Simulation summary

Formula; Space group; Theory; ħω_p (largest principal component) [eV]; Difference between the maximum and minimum plasma frequencies [eV]
Sr2Pd2In; C2/c; r2SCAN+rVV10; 3.16; 1.11